Computed values

Formula & Functional & Remark & Barrier height Φ$_{Bn}$ [eV] & Barrier height Φ$_{Bp}$ [eV] \\
\hline
CuAl(10-1) on HfSe$_3$(001) & r2SCAN+rVV10 with HSE06 band edges & this method failed a lab check: a barrier's change between two metals on one substrate & 0.14 & 0.69 \\